{"formula": "LaFe2Si2(101) surface", "sg": "I4/mmm, No. 139", "case": "top layer Si, then Fe", "xc": "r2SCAN", "μ_loc (topmost Fe atoms) [μB]": 2.18}
{"formula": "Lu2Si2O7 (lutetium disilicate)", "sg": "C2/m, No. 12", "case": "Zr replacing Lu", "xc": "r2SCAN with HSE06 band edges", "donor level (+/0) above Ev [eV]": 5.25, "donor level (+/0) below Ec [eV]": 1.29}
{"formula": "Ba2ZrTiO6", "sg": "Fm-3m, No. 225", "case": "Zr-on-Ba antisite defect", "xc": "r2SCAN with HSE06 band edges", "remark": "further charges may be stable", "unpaired electron number in the q = +2 state": 0.00, "unpaired electron number in the q = +1 state": 1}
{"formula": "Sr2ZnP2", "sg": "Ibam, No. 72", "case": "vacant Sr site", "xc": "HSE06", "transition level (2+/0) above Ev [eV]": 0.22, "transition level (2+/0) below Ec [eV]": 1.18, "transition level (0/2-) above Ev [eV]": 0.29, "transition level (0/2-) below Ec [eV]": 1.11}
{"formula": "ZrSnGe2O7(100) surface", "sg": "C2, No. 5", "case": "top layer O, then half a layer of O, Ge, half a layer of O and ZrSnO, from the bulk band edges", "xc": "HSE06", "ionization energy [eV]": 6.20}
{"formula": "ferroelectric orthorhombic hafnium(IV) oxide", "case": "defect pair of Ta replacing Hf and a H interstitial", "xc": "HSE06", "remark": "some electrons of Ta_Hf–H_i(-5) may be the host's own; some electrons of Ta_Hf(-4) may be the host's own", "complex binding energy (Ta_Hf^4- + H_i^- -> (Ta_Hf–H_i)^5-, energy released on pairing) [eV]": 0.09}
{"formula": "Ge2TeSe", "sg": "Pm, No. 6", "case": "vacant Te site", "xc": "HSE06", "remark": "further charges may be stable", "double donor level (2+/+) above Ev [eV]": 0.20, "double donor level (2+/+) below Ec [eV]": 0.00, "donor level (+/0) above Ev [eV]": 0.20, "donor level (+/0) below Ec [eV]": 0.00}
{"formula": "Ag2PbIrBr8", "sg": "P2/m, No. 10", "xc": "r2SCAN+rVV10", "layer thickness z_max − z_min from atomic coordinates [Å]": 3.31, "interlayer spacing in the crystal [Å]": 5.92, "closest atomic contact between neighboring layers [Å]": 3.72}
{"formula": "C24H18Cu2I2N4O3", "sg": "C2, No. 5", "case": "vacant Cu site, assuming phase equilibrium with the bulk decomposition products", "xc": "r2SCAN+rVV10 with HSE06 band edges", "remark": "further charges may be stable", "formation energy for EF in the middle of the band gap [eV]": 0.31}
{"formula": "Ag2HgSnS4(001) surface", "sg": "I-42m, No. 121", "case": "top layer half a layer of Ag, then 2 S", "xc": "r2SCAN+rVV10", "vertical relaxation of surface silver (negative towards the centre of the slab) [Å]": -1.21}
{"formula": "C17H11CoN3O4", "sg": "Pc, No. 7", "xc": "r2SCAN+rVV10", "interlayer spacing in the crystal [Å]": 9.27, "closest atomic contact between neighboring layers [Å]": 2.33}
{"formula": "zinc-blende cadmium(II) telluride", "sg": "F-43m, No. 216", "case": "Cu interstitial, optimal growth conditions for forming the defect", "xc": "r2SCAN+rVV10 with HSE06 band edges", "defect formation energy at the valence band maximum (q = +1) [eV]": 0.23, "defect formation energy at the valence band maximum (q = 0) [eV]": 1.79, "defect formation energy at the valence band maximum (q = -1) [eV]": 4.16}